crystal	symmetry	case	theory	remark	result	experiment
ZnCd₃S₄	Pmm2	-	revTPSS	doubtful: it includes the strain energy of another functional's geometry	ΔHf -0.6 eV per atom	-
chalcopyrite GaCuSe₂	I4̄2d	neutral Ga vacancy, 32 atoms per supercell, pure elements as reference	DFT (PBEsol)	-	defect formation energy 2.4 eV	-
AlLaO₃	I4/mcm	(100) face, 10.8 Å thick film	PW91	-	computed bandgap energy 3.8 eV	bulk AlLaO3 (perovskite): band gap = 5.6 eV (d-state bandgap)
phi-In₂Ag	-	neutral In vacancy, in the silver-rich limit, using a cell of 24 atoms	PET-OMat-S (machine-learned potential)	-	defect formation energy 0.4 eV	-
ZnCd₂MgO₄	Amm2	-	r²SCAN+rVV10	-	ΔHf -1.7 eV per atom	-
GaCuSTe	R3m	(112̄0) face, 7.9 Å thick film	DFT (PBEsol)	-	surface energy γ 0.3 J/m²	-
NbLaBa₂O₆	C2/m	-	DFT (PBE)	-	minimum distance between any two atoms 2.019 Å	-
beta-Ga₂O₃	-	(100) face, 18.2 Å thick film	PBE0@PBE	-	ionization energy 8.8 eV	-
W₂Se₃Te	Pmn2₁	two-dimensional (2D) nanosheet, 2 layers thick	rev-vdW-DF2	doubtful	effective mass of electrons 0.51 m_0	-
InAl₃N₄	Pmmm	-	WC	-	computed bandgap energy 2.5 eV	-
AlGa₂B₂P₅	R3m	-	DFT (PBE)	-	ΔHf -0.2 eV per atom	-
WSiGe	Pmmn	(010) face, 4.0 Å thick film	DFT (PBE)	-	near-Fermi-level density of states (DOS, window half-width ≈ 0.2 eV) 1.130 states/eV per atom	-
rhombohedral perovskite CuLaO₃	-	(112̄0) face, 5.5 Å thick film	r2SCAN meta-GGA	doubtful: it includes the strain energy of another functional's geometry	surface energy γ 1.0 J/m²	-
In₅AsSb₄	I4̄m2	Ti atom occupying an In lattice site (site 3 of 3), 20% Ti doping	DFT (PBE)	-	lattice parameter a 4.604 Å; lattice constant c 32.31 Å; average distance from the impurity site to the 4 nearest atoms 2.734 Å; ΔV_atom/V_atom -2.469 %	-
SnHfO₄	Cmmm	(100) face, 13.5 Å thick film	CHGNet 0.3.0 (machine-learned potential)	-	surface energy γ 0.8 J/m²	-
gray antimony (Sb)	-	-2% biaxial strain in the (0001) plane	DFT (PBE)	-	near-Fermi-level density of states (DOS, window half-width ≈ 0.4 eV) 0.275 states/eV per atom	-
wurtzite InAs	-	(101̄0) face, 7.5 Å thick film	HSE06 hybrid DFT	-	ionization energy 5.3 eV	InAs (F-43m): ionisation energy = 5.3 eV (photoemission threshold)
IrTiZr₂Hf₄Si₈	Pm	-	AM05	-	near-Fermi-level density of states (DOS, window half-width ≈ 0.4 eV) 0.417 states/eV per atom	-
Bi₂Sn₂Ni₃	C2/m	-	DFT (PBEsol)	-	V/N 19 Å3/atom	-
CoFeSi₄	R3̄m	neutral Fe on the Co site, 24 atoms per supercell, pure elements as reference	SevenNet-l3i5 (machine-learned potential)	-	defect formation energy 0.3 eV	-
Al₃Cu₂	I4/mmm	Cd atom occupying an Al lattice site (next to 8 Al and 4 Cu), 1 out of 15	DFT-LDA	doubtful: it includes the strain energy of another functional's geometry	substitutional energy 0.6 eV	-
tetragonal Ni₂BaP₄	-	Ca atom occupying a Ba lattice site, 1 out of 4	DFT (PBEsol)	-	lattice parameter a 6.525 Å; lattice constant c 5.594 Å; average distance from the impurity site to the 24 nearest atoms 3.466 Å; ΔV_atom/V_atom -1.425 %	-
In₂TeSe	R3m	-	PBE+D4	doubtful: the gap is so narrow that the bands may be crossed or inverted	computed bandgap energy 0.1 eV	-
NiNbSi	F4̄3m	Mn atom occupying a Nb lattice site, 1 out of 8	DFT (PBEsol)	doubtful	near-Fermi-level density of states (DOS, window half-width ≈ 0.4 eV) 0.623 states/eV per atom; spin polarization near EF 2.18 %	-